Cu₃SbSe₄ (No. 42) was studied in BLYP, where its electronic DOS in a window of about ±0.4 eV centered on the Fermi energy equals 0.404 states/eV per atom. Within PBEsol, PdAu3Sn6 (P3m1) is found to have a ΔEf of -0.27 eV/atom. the W-Mn compound W₅Mn (No. 65) was studied in HSE06, where its electronic DOS in a window of about ±0.2 eV centered on the Fermi energy equals 0.440 states/eV per atom, its spin polarization around the Fermi energy equals 12.13 % and its maximum local spin moment equals 3.634 Bohr magnetons. the Fe-Co-Ga compound FeCo₂Ga₃ (No. 123) was studied in HSE06 (remark: doubtful: the cell isn't fully relaxed), where its computed band gap equals 0.00 eV. Within HSE06, the V-Pd-Au compound V₂PdAu (No. 123) is found to have an elastic stiffness constant C13 of 138.2 GPa, an elastic stiffness constant C33 of 339.9 GPa, an elastic stiffness constant C44 of 121.3 GPa, a VRH Poisson's ratio of 0.297, a longitudinal wave velocity of the polycrystalline aggregate of 5.402 km s⁻¹ and a S-wave velocity of the polycrystalline material of 2.903 km s⁻¹. Within EV93, ordered Mg₀.₂₅Cd₀.₂₅Zn₀.₅O (No. 65) (remark: doubtful) is found to have a mh* (harmonic average over directions) of 0.863 m_e. zirconium tin oxide (ZrSn₂O₆) (No. 162) was studied in r2SCAN, where its ΔEf equals -2.43 eV/atom. Within r2SCAN, chromium zirconium niobium nitride (CrZr₂NbN₄) (No. 119) is found to have a volume of 11.1 Å3/atom.